r2SCAN+rVV10 gives a Pb-on-Sb substitution in Rb2SbF5 (space group Cmcm) (1 in 4) a net spin magnetisation per cell of 1 μB and a largest single-site spin moment (m_max) of 0.160 μB. r2SCANh gives a F-on-O substitution (2-fold site) in LiNbO3 (space group Pm) (1 in 18) (remark: doubtful) a net spin magnetisation per cell of 0.000 μB and a largest single-site spin moment (m_max) of 0.000 μB. PBEsol gives a neutral Te monovacancy (site 1 of 2) in Cd5Zn3S6Te2 (space group R3m) (48-atom cell) (remark: doubtful) a net spin magnetisation per cell of 0.209 μB and a largest single-site spin moment (m_max) of 0.048 μB. r2SCAN gives a Zn-on-As substitution in UAs (space group Fm-3m) (1 in 16) (remark: doubtful) a net spin magnetisation per cell of 40 μB. r2SCAN predicts that a neutral Te monovacancy (site 2 of 2) in Ba4SeTe3 (space group Cmmm) (32-atom cell) (remark: doubtful: the moment doesn't fit the electron count, so bands are partly filled on this k-mesh) has a net spin magnetisation per cell of 0.771 μB and a largest single-site spin moment (m_max) of 0.019 μB. PBEsol gives B substituting for O in MgO2 (space group Pa-3) (12.5% B) a net spin magnetisation per cell of 1 μB and a largest single-site spin moment (m_max) of 0.120 μB. mTASK gives a Ga-on-Fe substitution in Ba3FeO4 (space group R-3c) (1 in 4) (remark: doubtful) a net spin magnetisation per cell of 13 μB. LAK gives a Bi-on-Se substitution (site 2 of 2) in RbSe (space group P31m) (1 in 18) a net spin magnetisation per cell of 1 μB and a largest single-site spin moment (m_max) of 0.310 μB. HSE06 gives a N-on-O substitution (site 12 of 13) in Ta3V3O13 (space group Cm) (1 in 26) a net spin magnetisation per cell of 7 μB and a largest single-site spin moment (m_max) of 1.573 μB. PBEsol gives a neutral In vacancy (site 4 of 4) in In4GaAl3N8 (space group Pm) (32-atom cell) a net spin magnetisation per cell of 3 μB and a largest single-site spin moment (m_max) of 0.555 μB. PBEsol+SOC predicts that a C-on-N substitution (6-fold site) in Ba2VN3 (space group Cmcm) (1 in 18) has a net spin magnetisation per cell of 0.999 μB, a largest single-site spin moment (m_max) of 0.229 μB and a largest single-atom μ_orb (magnitude) of 0.000 μB. HSE06 gives a neutral Mg monovacancy in MgCo (space group Fd-3m) (24-atom cell) (remark: doubtful) a net spin magnetisation per cell of 22.63 μB. r2SCAN predicts that a K-on-Ca substitution in cubic pyrochlore Ca2Nb2O7 (1 in 8) has a net spin magnetisation per cell of 1 μB and a largest single-site spin moment (m_max) of 0.447 μB. WC gives a Si-on-P substitution in Mg3Pb3P2TeO14 (space group P321) (1 in 4) a net spin magnetisation per cell of 0.917 μB and a largest single-site spin moment (m_max) of 0.085 μB. r2SCAN gives a Fe-on-Mn substitution in cubic perovskite CsMnCl3 (1 in 8) a net spin magnetisation per cell of 1 μB and a largest single-site spin moment (m_max) of 4.533 μB. r2SCAN predicts that a neutral N monovacancy (next to 1 Al and 3 Ga) in Ga4Al3N3P4 (space group Cm) (42-atom cell) (remark: doubtful) has a net spin magnetisation per cell of 0.366 μB and a largest single-site spin moment (m_max) of 0.030 μB. r2SCAN+rVV10 gives Ag substituting for Ge in orthorhombic CuGeO3 (space group Pmma) (1 in 8) (remark: not the ground state) a net spin magnetisation per cell of 5.003 μB and a largest single-site spin moment (m_max) of 0.698 μB. PBEsol predicts that a neutral Si vacancy (site 2 of 2) in BaSr2Mn2Si4O14 (space group C2) (46-atom cell) has a net spin magnetisation per cell of 12 μB and a largest single-site spin moment (m_max) of 3.226 μB. r2SCAN gives a neutral He interstitial in PuCl3 (space group P63/m) (24-atom cell) a net spin magnetisation per cell of 30 μB and a largest single-site spin moment (m_max) of 5.005 μB. r2SCAN gives a Ge-on-Al substitution in AlSb (space group F-43m) (1 in 27) (remark: doubtful) a net spin magnetisation per cell of 0.250 μB and a largest single-site spin moment (m_max) of 0.030 μB. PBEsol predicts that a neutral Na monovacancy in CsKNa2Te2 (space group P4mm) (24-atom cell) (remark: doubtful: the moment doesn't fit the electron count, so bands are partly filled on this k-mesh) has a net spin magnetisation per cell of 0.790 μB and a largest single-site spin moment (m_max) of 0.112 μB. HSE06 gives N substituting for S (5-fold site) in Mn2SnS4 (space group Cmmm) (1 in 16) (remark: doubtful) a net spin magnetisation per cell of 0.250 μB and a largest single-site spin moment (m_max) of 4.451 μB. mBEEF predicts that Rb substituting for Cs in CsK2CoO2 (space group I4/mmm) (1 in 5) has a net spin magnetisation per cell of 10 μB and a largest single-site spin moment (m_max) of 1.797 μB. rVV10 predicts that a neutral Ti vacancy in Zr2TiS6 (space group P-3m1) (36-atom cell) (remark: doubtful: the moment doesn't fit the electron count, so bands are partly filled on this k-mesh) has a net spin magnetisation per cell of 0.667 μB and a largest single-site spin moment (m_max) of 0.109 μB. PBEsol+U gives neutral O at an interstitial site in Ag2AuGaF6 (space group C2/m) (30-atom cell) a net spin magnetisation per cell of 2 μB and a largest single-site spin moment (m_max) of 0.651 μB. PBEsol predicts that an Ag-on-Ca substitution in CaAl2O4 (space group P2_1/m) (1 in 4) has a net spin magnetisation per cell of 1 μB and a largest single-site spin moment (m_max) of 0.410 μB. r2SCAN50 predicts that a Sb-on-Se substitution (6-fold site) in BaMnZnSe3 (space group Cmcm) (1 in 18) (remark: not the ground state) has a net spin magnetisation per cell of 29 μB and a largest single-site spin moment (m_max) of 4.649 μB. PBEsol gives Se substituting for Ga (site 1 of 2) in hexagonal Ga2S3 (space group P61) (1 in 12) a net spin magnetisation per cell of 1 μB and a largest single-site spin moment (m_max) of 0.223 μB. r2SCAN predicts that a substitutional Nb impurity in gamma-Ni (1 in 27) (remark: doubtful) has a net spin magnetisation per cell of 16.88 μB. r2SCAN predicts that an Y-on-Ba substitution (site 1 of 3) in Ba5Ta4O15 (space group P-3m1) (1 in 5) (remark: doubtful) has a net spin magnetisation per cell of 0.250 μB and a largest single-site spin moment (m_max) of 0.056 μB. PBEsol gives an As-on-Se substitution (site 3 of 3) in Mg2CdSe3 (space group Cc) (16.7% As) (remark: doubtful) a net spin magnetisation per cell of 0.374 μB and a largest single-site spin moment (m_max) of 0.134 μB. PBEsol gives a Tl-on-Zn substitution (site 4 of 6) in AgZn3GaS5 (space group P1) (1 in 12) (remark: doubtful: the moment doesn't fit the electron count, so bands are partly filled on this k-mesh) a net spin magnetisation per cell of 0.889 μB and a largest single-site spin moment (m_max) of 0.172 μB.